Calculated properties

[r2SCAN ΔSCF on r2SCAN+rVV10 geometries] amorphous SiO2 with 4.1 Si-CH3 per nm², N atom (in a molecule with no bond to the surface; bonded to 2 C and Hf; one of 3 alike) of intact adsorbed HfCp(NMe2)3, coverage 0.69 per nm² (remark: its lab check passed, but had no case like this; one small patch, and a learned potential made the glass): core-level N 1s binding energy (from the vacuum level of the adsorbate-free surface, calibrated to one measured line) = 402.11 eV
[r²SCAN] a-InGaZnO4 (low density, 5.53 g/cc), O atom (bonded to 1 In and 2 Ga; 3.18 Å from the defect) at an O vacancy (charge 0; the missing O was bonded to 2 In and 1 Ga; nearest metals In at 1.5 Å, Ga at 1.7 Å, In at 2.5 Å, Zn at 3.2 Å and In at 3.5 Å) (remark: such values missed their lab check; a learned potential made the glass): quadrupole coupling C_Q of ¹⁷O = 5.15 MHz, field-gradient asymmetry η = 0.46
[r2SCAN with semicore states] amorphous In-Ga-Zn-O (In:Ga:Zn = 4:1:1), O atom (bonded to 2 In and 1 Zn at 1.98 to 2.09 Å), pristine structure from quench run 1 (remark: such values missed their lab check; a learned potential made the glass): quadrupole coupling C_Q of ¹⁷O = 6.14 MHz
[rev-vdW-DF2] SiH(NMe2)3 adsorbed on bare Ir(111), coverage 0.98 per nm², reacted: split into SiC6H18N3 (on Ir) and H (on Ir), 1 Si-H bond opened (remark: the same calculation in r2SCAN+rVV10 missed its lab check; other products may be lower): reactive adsorption energy from the gas (negative if exothermic) = -3.12 eV
[ωB97M-V//ωB97X-D3(BJ)] gas-phase dissociative electron attachment e⁻ + AlMeF2 → AlF2 + CH3⁻ (remark: not checked against measurements): thermochemical threshold energy at 0 K = 3.68 eV
[r²SCAN] Si(100)(2×1) with Cl–Si–Si–Cl dimers after replacement of Cl by F to a coverage of 3.4 × 10¹⁴ atoms/cm², recoil ejection of SiF from the surface, 1.18 nm² cell, 0 K, initial velocity along the outward normal given to the whole SiF unit, which is anchored by 3 Si-Si bonds and whose Si sits 1.93 Å below the top atom (remark: Bader's method divides the host's own bonds unreliably): Bader charge of the kicked Si (before the kick) = 0.83 e, mean Bader charge of the Si bonded to it (before the kick) = 0.26 e
[r²SCAN] Si dangling bond (backed by two O and one Ge) near the interface of SiO2 on Ge(001), 1.1 Å into the amorphous SiO2 from interface 2, total charge +1, reaction: Si-H + H on an anion → bare Si + H2 (remark: one path at one site in one model; the bonds that change differ from those named; the reactants have a lower arrangement; the same calculation in HSE06 missed its lab check): forward barrier = 0.51 eV, reaction energy (final less initial state) = -0.73 eV
[PBEsol on r2SCAN geometries] pristine Cu(111), one impact of a neutral 35 eV Ar atom, incident along the normal, on a line that passes 0.71 Å from Cu at the top and 1.90 Å from Cu at the top, slab at 0 K, at the moment of the greatest force on the projectile (remark: not checked against measurements; one trajectory, not a mean): potential energy (relative to the slab at rest and the projectile far away) = 17.58 eV
[HSE06] InAl7N8 in Cm, Bi_{In}, ordered alloy: highest stable charge = 2 e, lowest stable charge = 0.00 e
[PBEsol] La-doped wurtzite Al0.75Sc0.25N with La on 16.7% of cation sites, (0001) thin film, in-plane biaxial strain -3%, one Al28Sc12La8N48 quasirandom supercell, homogeneous ferroelectric switching along the path through the planar h-BN-like configuration (remark: not checked against measurements): switching barrier = 390.6 meV per formula unit, energy of the reversed state relative to the start, with the dopants left in place = -4.8 meV per formula unit, spontaneous polarization (half the charge switched along c) = 119.3 μC/cm²
[optB88-vdW//r2SCAN+rVV10] pristine W(110), (cyclopentadienyl)tris(dimethylamido)hafnium adsorbed on a full inhibitor layer of benzenethiol (bound by PhSH → C6H5* + S* + ½ H2; 2.0 per nm²), less one molecule per cell,, lateral cell area: 1.48 nm² (remark: not checked against measurements): molecular adsorption energy (negative if bound) = -1.35 eV
[B2GP-PLYP-D3(BJ)//ωB97X-D3(BJ)] gaseous B(OiPr)2, name: diisopropoxoboron (remark: not checked against measurements): vertical ionization energy = 7.44 eV, adiabatic ionization energy = 5.43 eV, vertical electron affinity = 0.07 eV, adiabatic electron affinity = 0.38 eV, anion vertical detachment energy = 0.78 eV
[r2SCAN-D4//ωB97X-D3(BJ)] vapor-phase conversion of Rh(CH2CHCH2)(CO)2 to Rh(N(CH3)2)(CO)2 by ligand exchange with SiH3N(CH3)2 (byproduct SiH3CH2CHCH2) (remark: not checked against measurements; the saddle lies below the separated products): activation enthalpy at 298 K (from separated reactants, singlet path) = 106.0 kJ/mol
[CCSD(T)//ωB97X-D3(BJ)] gas-phase dissociation ZnCp → Zn + Cp (remark: not checked against measurements): bond dissociation energy at 0 K = 0.94 eV
[rev-vdW-DF2] substitutional Ni atom in the top layer of Rh(110): height of Ni above the clean surface's top atoms = -0.11 Å, displacement of Ni from the lattice site = 0.11 Å, distance from Ni to the nearest Rh = 2.49 Å, Bader charge of Ni = 0.13 e, largest displacement of a host atom = 0.02 Å
[PBEsol ΔSCF on r2SCAN+rVV10 geometries] amorphous HfO2 bearing 6.7 OH groups per square nanometer, surface Hf atom (bonded to 6 O and H; 3.3 Å below the adsorbate-free surface's top heavy atom) beside intact adsorbed SiHMe3, adsorbate coverage of 0.84 per nm² (remark: its lab check passed, but had no case like this; one small patch, and a learned potential made the glass; its calibration, in a metal, may not carry over; less sure for a transition metal in a compound): core-level Hf 4f7/2 binding energy (from the vacuum level of the adsorbate-free surface, calibrated to one measured line) = 20.37 eV